Calculated properties

## HoZnIn (space group P6₃/mmc, No. 194), (101̄2) surface plane
r2SCAN meta-GGA results
surface energy: 1.0 J/m2

## Ga₂SbP (space group P4̄m2, No. 115)
r²SCAN+rVV10 results
shear modulus μ: 43 GPa
Young's modulus: 108 GPa

## CaSe₂O₆ (space group P2₁/c, No. 14)
HSE06 hybrid DFT results
calculated bandgap energy: 5.2 eV

## Ca₁₅Bi₃₂SnO₆₄ (space group C2/m, No. 12)
r²SCAN+rVV10 results
volume per atom: 17 Å³ per atom

## Y₂GaSi (space group P2₁/m, No. 11)
r²SCAN+rVV10 results
volumetric mass density: 5.06 g/cm³
formation energy ΔEcp relative to the most competing phases: -16 meV/atom
cohesive energy of the solid: 5.01 eV atom⁻¹
DOS(EF): 0.36 per eV per atom

## In₂GeTe (space group I4̄2d, No. 122), (110) surface plane
the study of adsorption in HSE06+D4 (starting from r²SCAN's structures) results
ΔE_H* (HSE06+D4): 0.18 eV

## Be₁₅Sn₁₆CP₃₂ (space group P4̄, No. 81)
r2SCAN meta-GGA results
enthalpy of formation: -0.2 eV atom⁻¹

## Sc₃SbTe₃ (space group I4₁32, No. 214)
r²SCAN+rVV10 results
volume per atom: 28 Å³ per atom

## CoRu₆In (space group P4/mmm, No. 123)
r2SCAN meta-GGA results
elongation of the Wulff shape: 1
flatness of the Wulff polyhedron: 1.136
mean specific surface energy of the Wulff polyhedron: 2.01 J/m2
formation energy of a 5 nm nanoparticle: 0.464 eV atom⁻¹
Wadell sphericity of the Wulff polyhedron: 0.92

## LaMg₃Ru (space group P2₁/m, No. 11)
r2SCAN meta-GGA results
volume per atom: 23 Å³ per atom

## Lu₇Y₈RuO₁₆(O₂)₈ (space group Cm, No. 8)
PBE0 results
remark: the magnetic order is undecided
largest atomic magnetic moment: 3.25 μ_B
μ0M: 0.10 T

## PtGa₃(NO₂)₄(NO₃)₁₆ (space group C2, No. 5), (110) surface plane
r²SCAN+rVV10 results
remark: perhaps lowered by a distortion
surface energy: 0.2 J/m2